r2SCAN+rVV10 run on a bilayer of HfSSe (Se-Hf-S from the bottom) on ZrS2 in AbC BaC stacking, sites lettered from the bottom, anions in capitals, strained to a common lattice (remark: not checked against measurements) finished: calculated band gap = 0.85 eV
r²SCAN run on additional B atom in a-Ta2N, in one cell, at the most stable site, with nearby atoms Ta 2.30, Ta 2.40, Ta 2.43, Ta 2.43, Ta 2.46, Ta 2.47, Ta 2.48, Ta 2.83 Å away, without zero-point energy (remark: not checked against measurements; a most stable site has a host atom moved to another place, and a lower one may have been missed; a learned potential made the glass) finished: solution energy at the most stable site (per atom, from α-rhombohedral B) = -1.28 eV